Calculated properties

| Compound | Symmetry | System | Theory | Remark | Result |
|---|---|---|---|---|---|
| barium aluminum silicide BaAlSi | P$\bar{6}$m2, no. 187 | - | vdW-DF2 | - | volume 29.7 Å³/atom |
| BaSr2Zr3O9 | P-3m1 | on the lattice of BaSr2Ti3O9 | MACE-MPA-0+D3(BJ) (machine-learned potential) | without LO-TO splitting | highest zone-center phonon 1059 cm-1 |
| SnSi5C6 | P3m1 | -1.5% uniaxial strain along [0001] | r2SCAN+D3(BJ)-ATM | - | volume 11.0 Å³/atom |
| potassium tin iodide K$_2$SnI$_6$ | P4/mnc, no. 128 | - | revPBE | - | electron effective mass 0.57 m_e |
| LaAgOSe | I4$_1$md, no. 109 | - | GGA-PBEsol | - | formation energy -1.68 eV/atom |
| TiSiP$_2$I$_2$ | Pm, no. 6 | at 0.5 GPa | r2SCAN+D3(BJ) | - | volume 25.6 Å³/atom |
| GeBi2Te4 | - | sheet, +1% uniaxial strain along a shortest lattice vector | PBE0@PBE | - | calculated smallest direct gap 1.465 eV |
| Pb$_2$HfGeN$_4$ | Cm, no. 8 | - | MACE-MPA-0 (machine-learned potential) | - | volume 16.9 Å³/atom |
| scandium niobium vanadium boride ScNb$_2$VB$_4$ | P1, no. 1 | P1-ordered, unlike-pair fraction 50% | SevenNet-0 (machine-learned potential) | - | energy relative to the Amm2 order -6.064 meV/atom |
| Sn$_3$GeTe$_3$Se | R3m, no. 160 | -3% biaxial strain parallel to (0001) | GGA-PBE | - | volume 31.0 Å³/atom |
| indium aluminum sulfide InAlS$_3$ | P6$_3$/mmc, no. 194 | +0.5% strain applied along the [11$\bar{2}$0] axis | HSE06@PBE | - | calculated band gap 2.16 eV |
| aluminum tantalum carbide AlTaC$_2$ | P6$_3$mc, no. 186 | - | r²SCAN | - | electron effective mass 0.42 m_e |
| HfTa2 | Fd-3m | - | GGA-PBEsol | - | volume 19.4 Å³/atom |
| LiH$_2$OCl | Cmcm, no. 63 | +0.75% biaxial strain parallel to (100) | GGA-PBE | - | lowest optical phonon at the zone centre (negative if imaginary) 87.69 cm⁻¹ |
| Sn$_3$SeTe$_2$ | P$\bar{3}$m1, no. 164 | at 4 GPa | GGA-PBE | - | volume 28.8 Å³/atom |
| Ta$_3$SiGe$_4$ | P$\bar{4}$3m, no. 215 | - | WC | - | volume 23.8 Å³/atom |
| chromium oxide Cr$_3$O | P$\bar{3}$1c, no. 163 | uniaxial ε_[0001] = +2.4%, ε$_⊥$ = 0 | GGA-PBE | - | density of states within about 0.4 eV of the Fermi level 1.180 states/eV per atom |
| lithium gallium telluride LiGaTe$_2$ | - | two-dimensional (2D) nanosheet, in the unit cell of InGaTe$_2$ | HSE06 | doubtful: this k-mesh is coarse for a metal | work function 6.40 eV |
| magnesium zinc oxide MgZn$_5$O$_6$ | P3m1, no. 156 | -1% biaxial strain parallel to (0001) | GGA-PBE | - | electron effective mass 0.20 m_e |
| zirconium tin sulfide ZrSn$_4$S$_{10}$ | P$\bar{3}$m1, no. 164 | -0.8% biaxial strain parallel to (0001) | vdW-DF | - | calculated band gap 1.12 eV |
| Au | I4/mmm, no. 139 | - | GGA-PBEsol | - | density of states within about 0.2 eV of the Fermi level 0.288 states/eV per atom; mean Fermi velocity 13.69 10⁵ m/s |
| LaBiAl2O6 | P4/nbm | - | LDA | - | electron effective mass 0.55 m_e |
| MnFeCo | I4mm | +1.12% shear strain between [100] and [001] | GGA-PBE | doubtful | density of states within about 0.2 eV of the Fermi level 1.503 states/eV per atom; mean Fermi velocity 2.514 10⁵ m/s; spin polarisation near the Fermi level -28.06 %; largest spin moment on one atom 1.872 μB; energy relative to the unstrained cell 0.638 meV/atom; shear stress 1.687 GPa |
| cubic perovskite SrNbO$_3$ | - | - | GGA-PBE | - | density of states within about 0.2 eV of the Fermi level 0.249 states/eV per atom |